DFT results

Compound; Space group; Case; experimental value; Method; Remark; Result
β-Ga2O3; -; Sn hopping between interstitial positions, q = +2; -; RPA+ on r²SCAN's orbitals; this method missed its lab check; energy barrier to migration along [0 1 0] 1.13 eV
Ba5Sb3; P6_3/mcm, No. 193; (10-11) face, half a plane of Ba termination above Sb, Ba, BaSb, Ba, Sb, 2 Ba and Sb; -; r²SCAN+rVV10; -; outward relaxation of surface Ba atoms relative to the slab center -0.50 Å
MnF5; P2_1, No. 4; (021) face, F (out of MnF4) termination above half a plane of F, half a plane of F, Mn (out of MnF), half a plane of F and F, from the bulk band edges; -; r²SCAN+rVV10; The electron affinity lies outside the usual range, so it may be wrong; conduction band minimum below the vacuum level 9.5 eV
zinc-blende ZnSe; F-43m; Cu on Zn's site; ZnSe (F-43m): defect level above the valence band 0.6 eV (for Cu, acceptor, Zn site), defect level below the conduction band 1.98 eV (single crystal, for Cu, acceptor, Cu on Zn site, singly negative to neutral); hybrid DFT (HSE06); further charges may be stable; "acceptor ionization energy (−/0) 0.72 eV; (−/0) CTL below the CBM 1.70 eV"
RbAlSiO4; Pna2_1, No. 33; Al on the Si site (AlSi); -; r²SCAN with HSE06 band edges; further charges may be stable; 300 K emission peak width (FWHM) for capture of a CBM electron by the 0 charge state 0.80 eV
Ba2Si; Pnma, No. 62; substitutional C on the Si site (CSi), in the growth that favours it most; -; r²SCAN with HSE06 band edges; further charges may be stable; formation energy for EF in the middle of the band gap 1.48 eV
B2 ScMg; -; (111) face, half a plane of Mg termination above Sc; -; DFT (r2SCAN); -; outward relaxation of surface Mg atoms relative to the slab center -0.20 Å
2H-MoS2; P63/mmc; F on S's site; -; DD-RSH-CAM; -; 300 K emission peak width (FWHM) for capture of a CBM electron by the +1 charge state 0.33 eV
HfSiO4; I41/amd; F on O's site next to N on O's site; -; PBE0; "F_O–N_O(+5) may not be converged; the host may rearrange around F_O–N_O(+5)"; pair binding energy (isolated defects minus complex) for F_O^{+} + N_O^{4+} -> (F_O–N_O)^{5+} -1.44 eV
WMoTe2Se2; P-6m2; Re on Mo's site; -; r²SCAN+rVV10 with HSE06 band edges; further charges may be stable; "(0/+) CTL above the VBM 1.02 eV; donor ionization energy (0/+) 0.03 eV"
NZP-type SrZr4(PO4)6; -; Sr on the Zr site (SrZr), site 6c at 0 0 0.15; -; r²SCAN with HSE06 band edges; further charges may be stable; "zero-phonon line (ZPL) for electron capture at q = -1 4.12 eV; structural relaxation energy after a defect of charge -1 captures an electron 1.56 eV; mean phonon energy Eph for capture of an electron by the -1 charge state 82 meV; S (Huang–Rhys, lower bound) for e⁻ capture at q = -1 18.9; classical energy barrier to non-radiative electron capture by the defect in charge state -1 1.05 eV; emission peak energy for radiative electron capture in charge state -1 2.56 eV"
Zr4PSe5; C2/m, No. 12; (201) face, Se termination above Zr and Zr; -; DFT (r2SCAN); -; E_vac − EF 4.5 eV